Simulation summary

Calculations on single Sr atom on freestanding 1H-TaS2 monolayer with one S vacancy in the top S layer (at the energy maximum along the penetration reaction coordinate) with rev-vdW-DF2 yield a h above the central plane of the sheet of 0.24 Å, a Sr Bader charge of 1.35 e, a Hirshfeld magnetic moment of Sr of 0.00 μ_B, a M_tot of 0 μ_B, a minimum Sr–S separation of 2.70 Å and a minimum Sr–Ta separation of 3.20 Å. With transition-state theory on ωB97M(2)//PBE0-D3(BJ), we obtain for the gas-phase reaction TiCp(NMe2)3 + H2O → TiCp(NMe2)2(OH) + HNMe2 (remark: not checked against measurements; the barrier from the reactants' complex may be much higher) a lg(k′/s⁻¹) at 200 °C and 100 Pa coreactant partial pressure, pseudo-first-order of -1.9, a lg(k′/s⁻¹) at 300 °C and 100 Pa coreactant partial pressure, pseudo-first-order of -1.3 and a lg(k′/s⁻¹) at 400 °C and 100 Pa coreactant partial pressure, pseudo-first-order of -0.9. Calculations on a surface Si atom (bonded to 3 Si, and to Cl of the adsorbate; 0.4 Å below the adsorbate-free surface's top heavy atom; one of 3 alike) beside reacted GaCl3 (split into Ga (on Si) and 3 × Cl (on Si)) on p(2×2) asymmetric-dimer reconstruction of clean Si(100) (coverage = 0.85/nm2) with r²SCAN+rVV10 (remark: other products may be lower) yield a shortest Si–Si bond length of 2.34 Å, a length of the longest silicon–silicon bond of 2.41 Å and a bond length between surface Si and adsorbate Cl of 2.12 Å. With PBEsol (partly with r²SCAN force constants) + T-matrix and Boltzmann transport, we obtain for F at the O position in zincite (ZnO) (charge state +1, free-carrier scattering neglected, defect concentration 1 × 10²⁰ cm⁻³, directionally averaged) (remark: the same calculation in r2SCAN missed its lab check on dopants that give free carriers; the defect's scattering is probably a little low) a lattice thermal conductivity at room temperature with defect scattering from force-constant changes only of 38.9 W/m-K. With r²SCAN, we obtain for a Ga atom (bonded to 4 O; 3.94 Å from the defect) at an O vacancy holding two H (charge +2; as one H on metal and a hydroxyl; the missing O was bonded to 3 In and 1 Ga; nearest metals In at 2.1 Å, Ga at 2.1 Å, In at 2.4 Å, In at 2.6 Å and In at 3.3 Å) in amorphous In-Ga oxide (In:Ga = 2:1) (remark: not checked against measurements; a learned potential made the glass; without the cell's charged background, about 0.2 eV higher per unit of positive charge; with the core hole its sign may differ) an initial-state Ga 1s core-level binding energy shift relative to the Ga average in the defect-free film of 0.35 eV and a Ga 1s binding energy shift in the initial-state approximation, relative to the same atom without the defect of 0.04 eV. With HSE06 on r²SCAN geometries, we obtain for a Ga atom (bonded to 5 O; 3.48 Å from the defect) at an O vacancy (charge +2; the missing O was bonded to 1 In, 2 Ga and 1 Zn; nearest metals In at 2.2 Å, Zn at 2.4 Å, Ga at 2.5 Å, Ga at 2.8 Å and In at 3.1 Å) in amorphous InGaZnO4 (cooled at 3 K/ps) (remark: such values missed their lab check; a learned potential made the glass) a C_Q(⁷¹Ga) of -15.0 MHz. Calculations on the reaction C7H5O* + H2 → benzaldehyde + H* at a full inhibitor layer of benzaldehyde (bound by benzaldehyde → C7H5O* + ½ H2; 2.0 per nm²) on W(110) (clean surface) (1.48 nm² supercell) with rev-vdW-DF2//r²SCAN+rVV10 (remark: r2SCAN+rVV10 missed its lab check on layers' densities and losses) yield a reaction energy before product desorption, relative to the separated reactants of -0.92 eV, a reaction energy from the separated reactants to the separated products of 3.33 eV and an energy cost of desorbing the volatile by-product of 4.25 eV. Calculations on a Zr interstitial in zinc-blende SiGe [F-43m, cubic] (ordered phase of the alloy, lowest-energy point on the hopping path) with HSE06 (remark: not checked against measurements) yield a charge-state +1 relaxation volume, Fermi level pinned to the valence band edge of 18.2 Å3 and a defect relaxation volume in charge state +1 at E_F = E_CBM of 15.4 Å3. Calculations on the 4H polytype of SiC (P6₃mc) in which gallium occupies 1.56% of the carbon sites (7.6×10²⁰ dopants per cm³) (neutral impurity under periodic boundary conditions, hexagonal-layer site surrounded by 4 Si, site-symmetry group 3m, cell held at the undoped r2SCAN lattice, without spin-orbit coupling) with LAK on r²SCAN geometries (remark: not checked against measurements; another form is close in energy, and other methods may prefer it; one dopant per cell can't show mixed charge states) yield a free-carrier-to-dopant ratio n_free/N_dop (carriers in host bands) of 0.00. With r²SCAN, we obtain for B20 PtAl [P213, cubic] (remark: not checked against measurements) a total Fermi surface area, summed over both spins of 8.19 Å⁻², an average carrier speed at the Fermi level of 6.31 ×10⁵ m/s and a g(E_F), electronic density of states per atom at the Fermi level of 0.139 states/(eV atom). Calculations on the gas-phase reaction Cu(P(CH3)3)Cp → Cu(P(CH3)3) + Cp with r²SCAN-D4//PBE0-D3(BJ) (remark: not checked against measurements) yield a heat of reaction, ΔH, at 298 K of 358.2 kJ mol⁻¹. Calculations on an orthorhombic (Pca2_1) Hf0.5Zr0.5O2(001) ferroelectric capacitor with Re(0001) electrodes at zero bias (8-cation-layer ordered-alloy film, hcp Re coherently strained to it, single domain, atomically abrupt interfaces, cubic fluorite as the polarization reference) with LDA on r²SCAN+rVV10 geometries (remark: the same calculation in r2SCAN+rVV10 missed its lab check; the electrode is strained by up to 5.5%; includes any change in the interface's bonding) yield an electron barrier change ΔΦ_n upon polarization switching (away from the electrode minus toward it) of -0.51 eV.